First-principles data

- TaW7 (Pm-3), Zr substituting for Ta, 1 in 8: HSEsol (remark: doubtful) density of states within about 0.4 eV of the Fermi level 0.408 states/eV per atom
- Ca3ScNSb2 (Immm): optB88-vdW density of states within about 0.4 eV of the Fermi level 0.073 states/eV per atom
- AlCuPtRh (F-43m, No. 216): rev-vdW-DF2 density of states within about 0.4 eV of the Fermi level 0.417 states/eV per atom
- Bi2Sc2Rb2Se (I4/mmm, No. 139), neutral Sc on the Bi site, 35 atoms per supercell: HSE (remark: doubtful: the average over energy may be far from the value at the Fermi level itself, and can even change the other way) density of states within about 0.4 eV of the Fermi level 0.173 states/eV per atom
- GaNi6W (P4/mmm, No. 123), substitutional Al impurity at the Ga site, substitution level 1/4: r2SCAN+SOC density of states within about 0.4 eV of the Fermi level 0.689 states/eV per atom
- Ti2LaO6 (I-42m, No. 121), substitutional Sr impurity at the La site, substitution level 1/4: GGA-PBEsol density of states within about 0.4 eV of the Fermi level 0.500 states/eV per atom
- Sn2Zn (Fm-3m, No. 225): GGA-PBEsol (remark: doubtful) density of states within about 0.4 eV of the Fermi level 0.327 states/eV per atom
- ScRhPt2 (P4/mmm): HSE density of states within about 0.4 eV of the Fermi level 0.588 states/eV per atom
- θ-tantalum nitride (P-6m2, No. 187), substitutional H impurity at the N site, 25% H substitution: HSE density of states within about 0.4 eV of the Fermi level 0.242 states/eV per atom
- Ni2TiSi3 (I4/mmm, No. 139): GGA-PBEsol density of states within about 0.4 eV of the Fermi level 0.448 states/eV per atom, shear modulus (Hill average) 85.92 GPa, Young's modulus (Hill average) 220.6 GPa, elastic constant C11 267.1 GPa, elastic constant C12 89.22 GPa, elastic constant C13 126.3 GPa
- VNbSnS6 (P3m1, No. 156): DFT-LDA density of states within about 0.4 eV of the Fermi level 0.489 states/eV per atom, spin polarisation near the Fermi level 32.72 %, largest spin moment on one atom 0.995 μB
- VW2Ta2C5 (I4/mmm, No. 139), neutral W vacancy, 50 atoms per supercell: r2SCAN+D3(BJ)-ATM density of states within about 0.4 eV of the Fermi level 0.383 states/eV per atom, spin polarisation near the Fermi level 3.50 %, net spin moment of the cell 1.34 μB, largest spin moment on one atom 1.058 μB
- LuRhSn (P31m): HSEsol density of states within about 0.4 eV of the Fermi level 0.433 states/eV per atom
- CuGePSe (R3m, No. 160), substitutional As impurity at the Se site, substitution level 1/13: r2SCAN+SOC density of states within about 0.4 eV of the Fermi level 0.195 states/eV per atom
- Au12Pd3Mg (P4/mmm, No. 123), neutral N interstitial, 32 atoms per supercell: r²SCAN density of states within about 0.4 eV of the Fermi level 0.302 states/eV per atom
- Pt10GeSi4 (P-1): HSE density of states within about 0.4 eV of the Fermi level 0.187 states/eV per atom
- SnFe3 (P63/mmc, No. 194), substitutional Si impurity at the Sn site, substitution level 1/6: GGA-PBEsol density of states within about 0.4 eV of the Fermi level 0.807 states/eV per atom, spin polarisation near the Fermi level -29.47 %, net spin moment of the cell 38.54 μB, largest spin moment on one atom 2.205 μB
- Ru2SrSiP (I4mm, No. 107), neutral O interstitial, 25 atoms per supercell: GGA-PBEsol density of states within about 0.4 eV of the Fermi level 0.374 states/eV per atom
- Y2TeSe (P63/mmc, No. 194): r2SCAN+D3(BJ)-ATM+SOC density of states within about 0.4 eV of the Fermi level 0.358 states/eV per atom
- Ni4Pt3Co2Fe3 (Pm, No. 6), neutral Co vacancy (next to 4 Fe, 5 Ni and 3 Pt), 24 atoms per supercell: r²SCAN density of states within about 0.4 eV of the Fermi level 0.599 states/eV per atom, spin polarisation near the Fermi level -44.90 %, net spin moment of the cell 32.03 μB, largest spin moment on one atom 3.214 μB
- Sr2TiAlO6 (Fm-3m), neutral O vacancy, 40-atom cell: AM05 density of states within about 0.4 eV of the Fermi level 0.333 states/eV per atom
- ε-Al8Fe5, substitutional Ni impurity at the Fe site (12-fold site), substitution level 1/10: r2SCAN+rVV10 density of states within about 0.4 eV of the Fermi level 0.384 states/eV per atom, spin polarisation near the Fermi level -36.75 %, net spin moment of the cell 14.72 μB, largest spin moment on one atom 2.249 μB
- Zr2S3 (P-31c, No. 163), substitutional Ta impurity at the Zr site (site 2 of 3), substitution level 1/16: WC density of states within about 0.4 eV of the Fermi level 0.470 states/eV per atom
- 1T-titanium diselenide, substitutional Sn impurity at the Se site, substitution level 1/18: DFT-LDA density of states within about 0.4 eV of the Fermi level 0.556 states/eV per atom